Calculated properties

1. methylated amorphous SiO2 with 2.8 Si-CH3/nm² and 1.4 OH/nm² (model of SiOCH), reaction benzaldehyde → C7H6O(CH3)* (in which the surface's Si-C bond parts, with what it took from the surface in brackets), 1.45 nm² cell: rev-vdW-DF2//r2SCAN+rVV10 (remark: not checked against measurements; one patch of a glass that a learned potential made; the slab may have a lower form) E(adsorbed products) − E(separated reactants) -1.51 eV